Computed values

[PBE] ordered W₀.₅Mo₀.₅N (P6₃/mmc), (0001) plane strained biaxially by +1.6%, remaining dimensions unchanged: density of states within about 0.2 eV of the Fermi level = 0.382 states/eV per atom, energy relative to the unstrained cell = 12.23 meV/atom, mean in-plane stress, positive in tension = 12.38 GPa
[PET-OMat-S (machine-learned potential)] VTaSe₅ (I4mm): formation energy = -0.21 eV/atom